Compound	Symmetry	System	Theory	Remark	Result
Sr$_{2}$PtCd$_{3}$Ga$_{4}$	P$\bar{4}$m2, #115	same cell size and shape as Sr$_{2}$PtZn$_{3}$Ga$_{4}$	r²SCAN+SOC	-	density of states within about 0.2 eV of the Fermi level 0.386 states/eV per atom
V$_{2}$CrN	P6$_{3}$/mmc, #194	-	optPBE-vdW	doubtful: it includes the strain energy of another functional's geometry	formation energy -0.52 eV per atom
Ba$_{2}$IrZnS$_{6}$	Fm$\bar{3}$m, #225	-	MACE-MPA-0 (machine-learned potential)	without LO-TO splitting	highest zone-center phonon frequency 323 cm⁻¹
CuInO$_{2}$	C2, #5	same cell size and shape as CuGaO$_{2}$	GGA-PBEsol	-	mean distance to the nearest neighbour 1.960 Å; mean distance from the In site to its 4 nearest neighbours 2.051 Å
SrSiO$_{3}$	Pm$\bar{3}$m, #221	(001)-plane biaxial strain: -1.5%, cell clamped out of plane	r²SCAN	doubtful	hole mass (harmonic mean over directions) 0.899 m_e
MnFeCo$_{2}$Si$_{2}$	Pmc2$_{1}$, #26	-	r²SCAN	-	net magnetic moment 1.08 μB per atom
Ca$_{3}$ZnO	Pm$\bar{3}$m, #221	(110) biaxial strain, ε = +1%	BEEF-vdW	-	calculated band gap 0.00 eV
Ti$_{2}$CN	P$\bar{3}$m1, #164	P$\bar{3}$m1 atomic arrangement with 100% mixed pairs	GFN1-xTB (tight binding)	-	volume 9.6 Å³ per atom